DFT results

CuAu-ordered Ga$_{0.5}$Al$_{0.5}$N, -3% axial strain in the [001] direction
functional: HSE06@PBE
calculated E$_{gap}$: 4.07 eV

trigonal Se in P3$_{1}$21, #152
functional: PBE+D3(BJ)
average electron effective mass: 0.10 m_0

tetragonal ordered Mg$_{0.5}$Zn$_{0.5}$O in I$\bar{4}$2d, #122
functional: GGA-PBEsol
static dielectric constant κ: 7.4

monoclinic Hf$_{3}$NbTi$_{2}$C$_{6}$ in C2/m, #12
functional: GGA-PBE
shortest Ti–neighbor distance in the first coordination shell: 2.205 Å
longest Ti bond length in the first coordination shell: 2.241 Å

trigonal In$_{3}$Sb$_{2}$As in P3m1, #156
functional: r²SCAN
remark: doubtful: the k-mesh, or the interpolation on it, may be too coarse
Voigt–Reuss–Hill shear modulus: 19.79 GPa
modulus of elasticity (Hill average): 52.07 GPa
elastic stiffness constant C$_{11}$: 74.15 GPa
elastic stiffness constant C$_{12}$: 39.89 GPa
Poisson's ratio (Voigt–Reuss–Hill average): 0.316
Vickers hardness (empirical model): 2.989 GPa

orthorhombic LaGaSb$_{2}$ in C222$_{1}$, #20
functional: PET-OMat-S (machine-learned potential)
average volume per atom: 28.2 Å³ per atom

CuH in P63mc, +2% biaxial strain in the (10-10) plane, other dimensions held
functional: GGA-PBEsol
energy relative to the unstrained structure: 4.484 meV atom⁻¹
mean in-plane stress (negative in compression): 4.974 GPa

orthorhombic BiVN$_{2}$F$_{2}$ in Cmmm, #65, under +6.75% shear between [001] and [100]
functional: GGA-PBE
calculated E$_{gap}$: 0.00 eV

cubic Na$_{3}$CuBr$_{4}$ in P$\bar{4}$3m, #215
functional: WC
calculated E$_{gap}$: 1.75 eV

orthorhombic VNbO$_{4}$ in Cmmm, #65, -1.5% axial strain in the [100] direction
functional: GGA-PBE
calculated E$_{gap}$: 0.00 eV

hexagonal close-packed Mg
functional: rev-vdW-DF2
electronic density of states near the Fermi level (within about 0.2 eV): 0.379 states/eV per atom
mean Fermi velocity ⟨v$_{F}$⟩: 9.965 10⁵ m/s
orientationally averaged unscreened plasma frequency: 7.755 eV
basal-plane Drude plasma energy ħω_p: 7.535 eV
free-carrier plasma energy in the c direction: 8.177 eV
mean ρ$_{0}$ × λ over crystal directions: 9.440 10⁻¹⁶ Ω m²

orthorhombic In$_{2}$NP in Pmc2$_{1}$, #26, -2% axial strain in the [100] direction
functional: GGA-PBEsol
unit-cell parameter a: 3.753 Å
lattice parameter b: 6.700 Å
lattice parameter c: 6.287 Å
theoretical density: 5.769 g/cm³
⟨d$_{NN}$⟩: 2.261 Å
shortest In–neighbor distance in the first coordination shell: 2.173 Å

W2Mo2SeS7 in Cm
functional: PET-OMat-S+D3(BJ) (machine-learned potential)
remark: without LO-TO splitting
highest phonon wavenumber at q = 0 (without LO–TO splitting): 458 cm⁻¹

rhombohedral ordered InP$_{0.25}$As$_{0.75}$ in R3m, #160
functional: GGA-PBEsol
Voigt–Reuss–Hill shear modulus: 27.68 GPa
modulus of elasticity (Hill average): 71.66 GPa
elastic stiffness constant C$_{11}$: 100.9 GPa
elastic stiffness constant C$_{12}$: 39.79 GPa
elastic stiffness constant C$_{13}$: 33.28 GPa
elastic stiffness constant C$_{33}$: 107.8 GPa

LuCoFeO4 in R3m
functional: PET-OMat-S (machine-learned potential)
remark: without LO-TO splitting
highest phonon wavenumber at q = 0 (without LO–TO splitting): 639 cm⁻¹

orthorhombic ordered Si$_{0.5}$Ge$_{0.5}$ in Imm2, #44
functional: MACE-MPA-0 (machine-learned potential)
bulk modulus K: 79 GPa

AgBaLaTeO6 in F-43m
functional: mBJ
calculated E$_{g}$^dir: 0.195 eV

InAlO2 in P4/mmm
functional: LDA
calculated E$_{gap}$: 0.00 eV

trigonal K$_{4}$SbTaO$_{6}$ in P3, #143, -4.5% axial strain in the [0001] direction
functional: HSE06@PBE
calculated E$_{g}$^dir: 4.495 eV

W3ReS7Te in P3m1
functional: rVV10
electronic density of states near the Fermi level (within about 0.4 eV): 0.164 states/eV per atom

Ni3Fe in R-3m
functional: GGA-PBEsol
electronic density of states near the Fermi level (within about 0.2 eV): 1.213 states/eV per atom
mean Fermi velocity ⟨v$_{F}$⟩: 2.683 10⁵ m/s
spin polarization near E$_{F}$: -64.59 %
largest local magnetic moment (spin contribution): 2.370 Bohr magnetons
measured: Ni3Fe (Pm-3m): ordered moment 3 μB (for Fe, ordered alloy, approximate value, neutron scattering)

rhombohedral Ti$_{2}$Pt$_{2}$GeSi in R3m, #160, ε$_{biax}$ = +1.6% in the (0001) plane
functional: PW91
average electron effective mass: 0.58 m_0

rhombohedral AgCrS$_{2}$ in R3m, #160, +1% axial strain in the [0001] direction
functional: PBE+U
total magnetic moment per atom: 0.75 Bohr magnetons per atom

rutile MnF$_{2}$
functional: GGA-PBE
Voigt–Reuss–Hill shear modulus: 26.42 GPa
modulus of elasticity (Hill average): 71.97 GPa
largest local magnetic moment (spin contribution): 4.441 Bohr magnetons
Poisson's ratio (Voigt–Reuss–Hill average): 0.362
speed of sound (longitudinal, polycrystalline): 5.687 km s⁻¹
measured: shear modulus 30.84 GPa (rutile, 298 K, Hill average from single-crystal elastic constants, resonance), ordered moment 5 μB (rutile, for Mn), Poisson's ratio 0.343 (rutile, 298 K, Hill average from single-crystal elastic constants, resonance), longitudinal speed of sound 5.777 km/s (rutile, 298 K, isotropic Hill average from single-crystal elastic constants, ultrasonic pulse)